Calculated properties

Si2CN4 (100) [Aea2]/Ir (111) [Fm-3m] junction; r2SCAN+rVV10 (remark: an idealized interface; this method failed its lab check); frozen-ion inverse interfacial capacitance -3.9 m²/F; clamped-ion EOT penalty -1.3 angstrom
SrZrO3 (010) [Pnma]/WC (10-10) [P-6m2] junction; r2SCAN+rVV10 (remark: an idealized interface; this method failed its lab check); frozen-ion inverse interfacial capacitance -0.7 m²/F; clamped-ion EOT penalty -0.2 angstrom
SrF2 (110) [Fm-3m]/Pd (110) [Fm-3m] junction; r2SCAN+rVV10 (remark: an idealized interface; this method failed its lab check); frozen-ion inverse interfacial capacitance 1.2 m²/F; clamped-ion EOT penalty 0.4 angstrom
Si2CN4 (100) [Aea2]/Cu (110) [Fm-3m] junction; r2SCAN+rVV10 (remark: an idealized interface; this method failed its lab check); frozen-ion inverse interfacial capacitance -2.8 m²/F; clamped-ion EOT penalty -1.0 angstrom
R-3m YOF(01-12) on Im-3m Fe(110); r2SCAN+rVV10 (remark: an idealized interface; this method failed its lab check); frozen-ion inverse interfacial capacitance -1.0 m²/F; clamped-ion EOT penalty -0.3 angstrom
P63mc BeO(10-10) on P63/mmc Ru(10-10); r2SCAN+rVV10 (remark: an idealized interface; this method failed its lab check); frozen-ion inverse interfacial capacitance -0.1 m²/F; clamped-ion EOT penalty 0.0 angstrom
P-3m1 Mg(OH)2(0001) on Fm-3m TiN(100); r2SCAN+rVV10 (remark: an idealized interface; this method failed its lab check); frozen-ion inverse interfacial capacitance 3.0 m²/F; clamped-ion EOT penalty 1.0 angstrom
P21 HfZrO4(001) on Fm-3m ZrN(100); r2SCAN+rVV10 (remark: carriers leaked into the film; an idealized interface; this method failed its lab check); frozen-ion inverse interfacial capacitance -1.4 m²/F; clamped-ion EOT penalty -0.5 angstrom